(0001) face of beta-Si3N4 carrying 6.0 OH and 6.0 NH groups per square nanometer, etch step (*N)2(*NH)Si(OH) + HF(g) + H2O(g) → (*N)2(*NH)SiF + H2O(g) + H2O(g) (HF replacing OH, with H2O as the proton's relay), cell area 1.50 nm²
functional: r²SCAN+rVV10
remark: the surface is metastable, as it has a lower form
length of the new Si-F bond in the product: 1.60 Å

clean Si0.5Ge0.5(100)-p(2×2) with buckled dimers, etch step (*Ge)(*GeF)(*Si)SiF → (*Ge)(*Si)SiF2 + *Ge (F moving from its neighbour; once the site has reacted with 1 F2), cell area 1.22 nm²
functional: r²SCAN+rVV10
remark: one random arrangement of the alloy
length of the new Si-F bond in the product: 1.60 Å